Calculated properties

Compound & Functional & Remark & Result \\
\hline
hexagonal LaZn5(10-10)/hexagonal Ru(10-10), coincidence cell 2 & r2SCAN+rVV10 & - & work of separation W_sep 4.26 J/m^2; minimum interfacial distance 2.61 angstrom; Φ(film) − Φ(substrate) -0.685 eV \\
P63/mmc MoS2(0001) on I4/mmm Sr3Ti2O7(001) & r2SCAN+rVV10 & - & work of separation W_sep 0.440 J/m^2; minimum interfacial distance 3.21 angstrom; dipole-induced potential shift at the interface 0.745 eV \\
fcc Ag(111)/monoclinic Hf2Te(001) & r2SCAN+rVV10 & - & work of separation W_sep 1.35 J/m^2; minimum interfacial distance 2.87 angstrom; Φ(film) − Φ(substrate) 1.10 eV \\
rutile-structured SnO2(100) with a Pd(001) overlayer & r2SCAN+rVV10 & this method failed a lab check: a work of adhesion's change between two substrates & work of separation W_sep 1.44 J/m^2; work of adhesion Wad (at most 2γ_metal) 1.44 J/m^2; θc 108 degrees \\
hexagonal Hf5Ge3(0001)/rhombohedral Bi2Te3(0001) & r2SCAN+rVV10 & this method failed a lab check: work of separation & work of separation W_sep 2.56 J/m^2 \\
orthorhombic LaYO3(110)/orthorhombic AlInN2(100) [wurtzite (11-20)] & r2SCAN+rVV10 & - & work of separation W_sep 2.42 J/m^2; minimum interfacial distance 1.77 angstrom; dipole-induced potential shift at the interface -2.60 eV \\
cubic YP(100)/fcc Cu(100) & r2SCAN+rVV10 & - & work of separation W_sep 1.99 J/m^2; minimum interfacial distance 2.42 angstrom; Φ(film) − Φ(substrate) -0.601 eV \\
tetragonal RuIn3(101)/orthorhombic Sr2SnS4(010) & r2SCAN+rVV10 & - & work of separation W_sep 0.925 J/m^2; minimum interfacial distance 2.47 angstrom; dipole-induced potential shift at the interface 1.63 eV \\
P6/mmm YSi2(10-11) on P-4m2 InGaSb2(100) [zincblende (110)] & r2SCAN+rVV10 & this method failed a lab check: work of separation & work of separation W_sep 0.837 J/m^2 \\
Im-3m Na(110) on Cmcm CaAg(010) & r2SCAN+rVV10 & - & work of separation W_sep 0.628 J/m^2; minimum interfacial distance 3.28 angstrom; Φ(film) − Φ(substrate) 0.148 eV \\
Pm-3m HoRh(110) on F-43m ZnS(110) & r2SCAN+rVV10 & this method failed a lab check: work of separation & work of separation W_sep 1.66 J/m^2 \\
tetragonal BaNb4O6(001)/cubic ZnSe(110) & r2SCAN+rVV10 & this method failed a lab check: work of separation & work of separation W_sep 0.559 J/m^2 \\
monoclinic Ba3As14(001)/ferroelectric orthorhombic HfO2(100) & r2SCAN+rVV10 & - & work of separation W_sep 0.318 J/m^2; minimum interfacial distance 2.61 angstrom; dipole-induced potential shift at the interface -0.717 eV \\
Fm-3m Ag(100) on I41/amd Mg2NF(001) & r2SCAN+rVV10 & this method failed a lab check: work of separation & work of separation W_sep 1.18 J/m^2 \\
cubic PbS(111)/rhombohedral RbNdO2(0001) & r2SCAN+rVV10 & - & work of separation W_sep 0.915 J/m^2; minimum interfacial distance 2.28 angstrom; dipole-induced potential shift at the interface 4.16 eV \\
cubic ZnGa2O4(110)/orthorhombic ScAlN2(010) [wurtzite (10-10)] & r2SCAN+rVV10 & - & work of separation W_sep 2.47 J/m^2; minimum interfacial distance 1.85 angstrom; dipole-induced potential shift at the interface 2.30 eV \\
cubic KZnF3(110)/cubic Ge(110), coincidence cell 2 & r2SCAN+rVV10 & - & work of separation W_sep 0.921 J/m^2; minimum interfacial distance 1.84 angstrom; dipole-induced potential shift at the interface -0.228 eV \\
monoclinic Cu2GeS3(010)/cubic PoO2(110) & r2SCAN+rVV10 & - & work of separation W_sep 1.24 J/m^2; minimum interfacial distance 1.80 angstrom; dipole-induced potential shift at the interface 2.17 eV \\
ilmenite-type CaSnO3(0001)/rhombohedral Al2O3(0001) & r2SCAN+rVV10 & - & work of separation W_sep 2.01 J/m^2; minimum interfacial distance 1.83 angstrom; dipole-induced potential shift at the interface -2.13 eV \\
Ta-terminated ε-Fe2N-structured Ta2N(0001) with a NiAl(110) overlayer & r2SCAN+rVV10 & - & work of separation W_sep 4.56 J/m^2; work of adhesion Wad (at most 2γ_metal) 4.00 J/m^2; θc 0 degrees; film–substrate separation 2.10 angstrom \\
cubic GaSb(110)/cubic La2Hf2O7(110) & r2SCAN+rVV10 & - & work of separation W_sep 0.501 J/m^2; minimum interfacial distance 1.89 angstrom; dipole-induced potential shift at the interface 1.37 eV \\
R-3m LiCoO2(10-14) on Pmc21 AlInN2(100) [wurtzite (11-20)] & r2SCAN+rVV10 & - & work of separation W_sep 1.97 J/m^2; minimum interfacial distance 1.87 angstrom; dipole-induced potential shift at the interface -0.939 eV \\
cubic ZrO2(111)/rhombohedral NaYS2(0001) & r2SCAN+rVV10 & - & work of separation W_sep 0.299 J/m^2; minimum interfacial distance 2.46 angstrom; dipole-induced potential shift at the interface 0.356 eV \\
Fm-3m Co2MnGa(100) on Pm-3m CuAu3(100), fit 2 & r2SCAN+rVV10 & - & work of separation W_sep 4.24 J/m^2; minimum interfacial distance 2.57 angstrom; Φ(film) − Φ(substrate) -0.584 eV \\
P213 PdGa(100) on Pca21 ZrO2(100) & r2SCAN+rVV10 & this method failed a lab check: work of separation & work of separation W_sep 0.902 J/m^2 \\
fcc Al(100)/orthorhombic InSbS3(001) & r2SCAN+rVV10 & this method failed a lab check: work of separation & work of separation W_sep 0.882 J/m^2 \\
Cmcm Hf3AlN(001) on Fm-3m Cu(111) & r2SCAN+rVV10 & - & work of separation W_sep 3.32 J/m^2; minimum interfacial distance 2.36 angstrom; Φ(film) − Φ(substrate) -0.926 eV \\
bcc Li(110)/orthorhombic Nb2C(100) & r2SCAN+rVV10 & - & work of separation W_sep 2.24 J/m^2; minimum interfacial distance 2.10 angstrom; Φ(film) − Φ(substrate) -0.290 eV \\
Pm-3m NiAl(111) on Fm-3m K2Pt(111) & r2SCAN+rVV10 & this method failed a lab check: work of separation & work of separation W_sep 1.80 J/m^2 \\
fcc Al(110)/orthorhombic Bi2O2S(021) & r2SCAN+rVV10 & this method failed a lab check: work of separation & work of separation W_sep 1.15 J/m^2 \\
rhombohedral Sb2Te3(0001)/chalcopyrite AgGaTe2(101) & r2SCAN+rVV10 & - & work of separation W_sep 0.239 J/m^2; minimum interfacial distance 2.89 angstrom; dipole-induced potential shift at the interface -0.221 eV \\
I4/mmm La2BiO2(101) on R-3m RbLaO2(10-14), fit 2 & r2SCAN+rVV10 & this method failed a lab check: work of separation & work of separation W_sep 0.782 J/m^2 \\